DFT results

With LAK with a full core hole on r2SCAN geometries, we obtain for an O atom (neighbours Ga at 1.81 Å (which has 4 O), In at 2.14 Å (6 O), In at 2.21 Å (5 O); 3.12 Å from the defect) at an O vacancy (charge 0; the missing O was bonded to 1 In, 1 Ga and 2 Zn; nearest metals Ga at 1.7 Å, Zn at 2.0 Å, In at 2.4 Å, Zn at 2.5 Å and Ga at 3.2 Å) in amorphous indium gallium zinc oxide with an atomic ratio of In:Ga:Zn = 3:2:1 (broadened by 1 eV, energy scale aligned to the experimental peak of ZnO) (remark: not checked against measurements; a learned potential made the glass) an O K-edge XAS peak cross-section (1st of 3 peaks) of 0.94 Mb, an O K-edge absorption cross section at the 2nd of 3 peaks of 0.88 Mb and an O K-edge absorption cross section at the 3rd of 3 peaks of 0.44 Mb.